Computed values

Task: estimate the hybrid DFT (HSE06) result for Li8TaNb7O24 in R3.
Answer: mass per unit volume 5.01 g/cm3 and E_compound − E_competing phases 1 meV atom⁻¹

Task: estimate the DFT (r2SCAN) result for hexagonal ZrSn2 in P6222.
Answer: mass per unit volume 7.98 g/cm3, E_compound − E_competing phases 7 meV atom⁻¹, crystal binding energy relative to isolated atoms 4.47 eV/atom and DOS at E_F 0.43 per eV per atom